First-principles data

HSE06 gives S on C's site next to vanadium (V, which isn't a vacancy) on Si's site in 4H-SiC in P63mc (4H polytype, charge +1, spin 1, on the quasi-cubic site of C and the quasi-cubic site of Si, about C3v symmetry, nucleus: Si with 3 C at 1.84 to 1.85 Å and 1 S at 2.18 Å, 3.73 Å from the atom with the most spin, mean of 3 alike) (remark: the isotropic part lacks core polarization) a weakest principal silicon-29 hyperfine coupling of -4.25 MHz, a middle principal silicon-29 HFC value by magnitude of -4.40 MHz and a largest-magnitude principal value of the ²⁹Si hyperfine tensor of -6.74 MHz.
RPBE//rev-vdW-DF2 predicts that SiH3SiH2 adsorbed on Mo(321) precovered with 6.3 Br per nm² (1.11 nm² cell) (remark: the same calculation in rev-vdW-DF2 missed its lab check on clean surfaces; the layer rearranges into a higher form than its reference, and a lower one may exist) has a formation energy referenced to gas-phase SiH<sub>4</sub> and H<sub>2</sub> of -0.13 eV.
LAK on r2SCAN geometries predicts that an In atom (bonded to 5 O at 2.09 to 2.26 Å) in amorphous In-Zn oxide (In:Zn = 1:2) (defect-free, quenched sample 7) (remark: such values missed their lab check, which had only other elements; a learned potential made the glass) has a ¹¹⁵In quadrupolar coupling constant C_Q of -95 MHz.
transition-state theory on r2SCAN+rVV10 gives a Si adatom on Al(100) (remark: this method missed its lab check on barriers) a hopping rate per path in the easiest direction at 25 °C of 6.5e-05 s⁻¹, a hopping rate per path in the easiest direction at 100 °C of 0.16 s⁻¹, a hopping rate per path in the easiest direction at 250 °C of 1200 s⁻¹ and a hopping rate per path in the easiest direction at 400 °C of 170000 s⁻¹.
r2SCAN on HSE06 geometries gives Al on Zr's site next to Cl on O's site in monoclinic ZrO2 in P21/c (charge +1, spin 1/2, on the O site with 3 Zr at a mean 2.09 Å, about C1 symmetry, nucleus: O with 3 Zr at 2.17 to 2.24 Å, with the most spin) (remark: this charge is never the stable one) an oxygen-17 quadrupole coupling constant (QCC) of -11.1 MHz and a Voronoi atomic spin population ρ of 0.702 electrons.
PBEsol + non-self-consistent spin-orbit coupling on rescaled r2SCAN geometries gives a free-standing 0.92 nm thick (100) film of Mo3Si in Pm-3n (7 atomic layers, both faces Mo/Si-terminated, 300 K, current along the less conductive in-plane <100> axis) (remark: not checked against measurements) a conductance per unit width in the ballistic limit (Fermi energy shifted by -0.2 eV) of 6.84 G₀/nm, a conductance per unit width in the ballistic limit (Fermi energy shifted by -0.1 eV) of 7.97 G₀/nm, a conductance per unit width in the ballistic limit (Fermi energy shifted by +0.1 eV) of 8.51 G₀/nm and a conductance per unit width in the ballistic limit (Fermi energy shifted by +0.2 eV) of 8.28 G₀/nm.
optB88-vdW//rev-vdW-DF2 predicts that Al(CH3)Cl adsorbed on Al/Rh-terminated RhAl(110) precovered with 5.9 Al(CH3) per nm² (1.01 nm² cell) (remark: the same calculation in rev-vdW-DF2 missed its lab check on clean surfaces) has a formation energy taking Al(s), CH<sub>4</sub>(g), HCl(g) and H<sub>2</sub>(g) as the reference states of -2.05 eV and a ΔE<sub>ads</sub> relative to the clean surface (positive = weaker adsorption) of 0.29 eV.
optB88-vdW//rev-vdW-DF2 gives H atom adsorbed on Ir(211) at a CH<sub>3</sub> precoverage of 8.2 nm⁻² (cell cross-section 1.09 nm^2) (remark: the same calculation in rev-vdW-DF2 missed its lab check on clean surfaces) an energy of formation from H<sub>2</sub>(g) of -0.35 eV and a ΔE<sub>ads</sub> relative to the clean surface (positive = weaker adsorption) of 0.37 eV.
r2SCAN molecular dynamics predicts that one impact of a neutral 25 eV Xe atom on amorphous SiO2 with 4.1 Si-CH3 per nm² (incident along the normal, aimed at a point 0.1 Å from the highest Si atom, on a line that passes 1.28 Å from H 1.7 Å above the top and 1.40 Å from C 0.8 Å above the top, slab at 0 K) (remark: not checked against measurements; one trajectory, not a mean; a learned potential made the glass) has an exit angle of the scattered Xe from the surface normal of 31 ° and a total scattering angle of reflected Xe with respect to the incident beam direction of 149 °.
rev-vdW-DF2 predicts that the reaction NiCp(NO)* → Ni(NO)* + (Cp)* on Si-terminated NiSi2(111) precovered with 5.2 CH3 per nm² (cell cross-section 1.15 nm^2) (remark: this method missed its lab check on clean surfaces' barriers) has a barrier height from the adsorbed reactant to the transition state of 1.12 eV, a saddle-point energy with respect to the gaseous reactant of 0.11 eV and a change in transition-state energy from the clean surface, with both energies relative to the gas of 1.42 eV.
transition-state theory on PBEsol predicts that the isolated Al adatom on Rh(111) at an A step (square microfacet) (remark: the same calculation in r2SCAN+rVV10 missed its lab check on barriers; the prefactor is assumed, and may be tenfold off) has an exchange rate per path for step descent at 25 °C of 68000 s⁻¹, an exchange rate per path for step descent at 100 °C of 2.5e+06 s⁻¹, an exchange rate per path for step descent at 250 °C of 1.5e+08 s⁻¹ and an exchange rate per path for step descent at 400 °C of 1.4e+09 s⁻¹.
RPBE//rev-vdW-DF2 predicts that the decomposition of Nb(CH<sub>3</sub>)<sub>3</sub>Cl<sub>2</sub>* to Nb(CH<sub>2</sub>)(CH<sub>3</sub>)<sub>2</sub>Cl<sub>2</sub>* + H* over silicon-terminated NbSi<sub>2</sub>(10-12) with preadsorbed chlorine (7.8 atoms/nm²) (cell cross-section 1.53 nm^2) (remark: the layer has a lower arrangement that the search missed; the surface itself rearranges; the layer rearranges into a higher form than its reference, and a lower one may exist; it binds differently on the clean surface) has a change in transition-state energy from the clean surface, with both energies relative to the gas of 3.61 eV.
DD-PBE0 on HSE06 geometries gives a Cl<sub>Si</sub> center in Si (charge 0, spin 1/2, about C1 symmetry, nucleus: Si with 4 Si at 2.35 to 2.36 Å, 3.65 Å from the atom with the most spin) (remark: may be spin-contaminated) a Voronoi atomic spin population ρ of 0.025 electrons.
HSE06 gives a Se<sub>O</sub> center in monoclinic Ga<sub>2</sub>O<sub>3</sub> (charge +3, spin 1/2, on the O site with 3 Ga at a mean 1.91 Å, about C1 symmetry, nucleus: O with 3 Ga at 1.87 to 2.00 Å, 2.57 Å from the atom with the most spin) (remark: this charge is never the stable one) an isotropic ¹⁷O hyperfine constant A<sub>iso</sub> of -47.8 MHz, an anisotropic ¹⁷O hyperfine coupling constant b (A∥ = a + 2b) of -24.1 MHz, an oxygen-17 quadrupole coupling constant (QCC) of 3.59 MHz, a nuclear quadrupole coupling asymmetry η of 0.84, a Voronoi atomic spin population ρ of 0.145 electrons and a site-projected net spin of s character (PAW sphere) of 0.007 electrons.
r2SCAN+rVV10//rev-vdW-DF2 predicts that the reaction ScCp3* → ScCp2* + (Cp)* on Al/Sc-terminated Al3Sc(111) precovered with 6.9 H per nm² (cell cross-section 2.03 nm^2) (remark: the same calculation in rev-vdW-DF2 missed its lab check on clean surfaces' barriers; the surface itself rearranges; the search may have missed a lower arrangement of the layer; only an estimate, as no saddle converged) has a barrier height from the adsorbed reactant to the transition state of 0.28 eV.
r²SCAN gives an O atom (bonded to 3 In and 1 Ga; 3.69 Å from the defect) at interstitial H (charge -1; as H on metal; nearest metals Ga at 1.7 Å, Zn at 2.2 Å, In at 2.2 Å, Zn at 2.8 Å and In at 3.1 Å) in In-Ga-Zn oxide (amorphous, 1:1:2 metal atomic ratio) (remark: not checked against measurements; a learned potential made the glass; usually not the lowest form at this charge; without the cell's charged background, about 0.2 eV higher per unit of positive charge; with the core hole its sign may differ) an initial-state contribution to the O 1s binding energy shift from the average over O atoms in the defect-free film of 0.18 eV and an O 1s binding energy shift without final-state effects, relative to the same atom in the absence of the defect of -0.01 eV.